Simulation summary

We ran ωB97M-V/SMD//B3LYP-D4 on the second intermediate in the aqueous cleavage of the Ge-Ge bond of Ge(GeH3)(OH)2-GeH3 (a cluster model of germanium) by H2F3⁻ (3 further explicit waters, etchant at 1 mol/L, associative path; at this point: with the bond broken and a new group on the center) and found that its intrinsic atomic orbital partial charge on the central germanium atom is 1.38 e, its IAO charge q(Ge) of the leaving atom is -0.38 e and its Wiberg bond order of the new Ge–F bond is 0.61.
We ran transition-state theory on optB88-vdW//r²SCAN+rVV10 on the reaction O-H* + Ru(EtCp)2 → O-Ru(EtCp)* + EtCpH (Ru(EtCp)2 = bis(ethylcyclopentadienyl)ruthenium) at a full inhibitor layer of (dimethylamino)trimethylsilane (bound by SiMe3(NMe2) + H* → SiC3H9* + C2H7N; 3.4 per nm²), less one molecule per cell, on amorphous InGaZnO4 surface bearing 6.9 OH groups per nm² (10 Pa gas pressure, 1.16 nm² cell) (remark: not checked against measurements; one patch of a glass that a learned potential made; the slab has a lower form; with estimated vibrations) and found that its log10 of the net turnover frequency in s⁻¹ at 150 °C, neglecting competing reactions is -38.2, its log10 of the net turnover frequency in s⁻¹ at 250 °C, neglecting competing reactions is -31.3 and its log10 of the net turnover frequency in s⁻¹ at 350 °C, neglecting competing reactions is -26.5.